DFT results

H₂I₃ [#43] by r2SCAN+rVV10 -> density of states at the Fermi level with spin-orbit coupling 0.45 per eV per atom
PdNbSi [#11] by r2SCAN meta-GGA -> reflectance at 450 nm 53 %, reflectance at 550 nm 52 %, reflectance at 633 nm 53 %, reflectance at 650 nm 53 %
Ru₃Mg₃Ge₂Si [#189] by r2SCAN meta-GGA -> ω_p 2.91 eV, rms electron group velocity at E_F 3.47 ×10⁵ m/s, ρλ 21.6 ×10⁻¹⁶ Ω m², lowest plasma frequency ω_p 2.14 eV, plasma frequency along the direction where it is highest 4.03 eV, ρλ product along the best axis 11.2 ×10⁻¹⁶ Ω m²
PtFe₂CrN [#123] by r2SCAN meta-GGA (remark: metallic, and in good metals electrons carry most of the heat) -> bulk-to-shear modulus ratio 2.63, longitudinal speed of sound 5.12 km/s, speed of sound (transverse waves) 2.57 km/s, mean acoustic wave velocity 2.89 km/s, T_D 377 K, κ_min 1.1 W m-1 K-1
Bi₅PdBa₂ [#107] by r2SCAN+rVV10 -> average volume per atom 34.1 A^3/atom
Ga₄Pd₃MgCa₂ [#115] by r2SCAN meta-GGA -> heat of formation -0.64 eV per atom
HgCaO₂ [#166] by r2SCAN meta-GGA -> incompressibility 77 GPa
Pd₃NiTi₂ZrAs₄ [#6] by r2SCAN meta-GGA -> 4d-projected local density of states at the Fermi level per eV per zirconium atom 0.19, 3d-projected local density of states at the Fermi level per eV per titanium atom 0.31, 3d-projected local density of states at the Fermi level per eV per nickel atom 0.13, 4d-projected local density of states at the Fermi level per eV per palladium atom 0.073, 4s-projected local density of states at the Fermi level per eV per arsenic atom 0.003, 4p-projected local density of states at the Fermi level per eV per arsenic atom 0.068
Nb₁₄TiZr [#65] by r2SCAN meta-GGA -> average Bader volume of Zr 16.1 Å³, average Bader volume of Ti 12.6 Å³, average Bader volume of Nb 18.8 Å³
ScPdSn4 [I4/mcm] by r2SCAN meta-GGA -> average volume per atom 23.3 A^3/atom
PdCaBa₃ [#221] by r2SCAN meta-GGA -> heat of formation -0.25 eV per atom
In₄Te₃Se [#31] by r2SCAN+rVV10 shifted to the HSE06 gap -> computed absorption onset energy minus bandgap 0.64 eV, photon energy hν at the 10 per micron onset of direct absorption 1.65 eV, α_dir(589 nm) 19 per μm, ideal solar cell efficiency η (thickness L = 0.5 μm, direct absorption) 9.1 %
Hf4VN4 [I4/m] by r2SCAN meta-GGA -> mean Bader charge on hafnium atoms 1.81 e, mean Bader charge on vanadium atoms 0.67 e, mean Bader charge on nitrogen atoms -1.98 e
PbTl₂CsBr₅ [#71] by r2SCAN+rVV10 -> electron effective mass for density of states calculations 0.78 m_0, effective conduction band density of states (300 K) 1.7e+19 cm^-3, CB1–CB2 separation 0.43 eV, valence-band hole effective mass 0.48 m_0, density of states effective mass of holes 0.92 m_0, N_v at room temperature 2.2e+19 cm^-3
Pr3Al4AmO12 [C2] by r2SCAN meta-GGA -> effective mass of holes in the b direction 1.3 m_0, hole band mass in a direction inclined at 5° to [100] 5.0 m_0, hole mass 5° off the ab-plane normal 31 m_0
CoSi₄ [#152] by r2SCAN meta-GGA -> ε′(633 nm) 24, ε_2 at 633 nm 28